compound; space group; functional; remark; heat of formation [eV per atom]; measured
VPt7Si5Ge3; Pm; GGA-PBEsol; -; -0.6; -
rhombohedral Ru2CoNiGe4; R-3m; GGA-PBE; doubtful: it includes the strain energy of another functional's geometry; 0.0; -
Y7AlN8; Cm; GGA-PBEsol; -; -1.6; -
rhombohedral La2ScAlN4; R3m; PET-OMat-S (machine-learned potential); -; -1.2; -
alpha-cristobalite SiO2; P4_12_12; PBE+D3; doubtful: it includes the strain energy of another functional's geometry; -2.7; formation enthalpy = -3.142 eV/atom (α-cristobalite, 298 K)
orthorhombic InCuS; Cmme; PET-MAD-S 1.6 (machine-learned potential); doubtful: it relaxed to a cell whose proportions differ from the given one's by over 8%; -0.1; -
tetragonal RuNiTi2; P4/mmm; RPBE; -; -0.5; -
tetragonal ordered Ti0.5Zr0.5C; P4/mmm; GGA-PBE; -; -0.8; -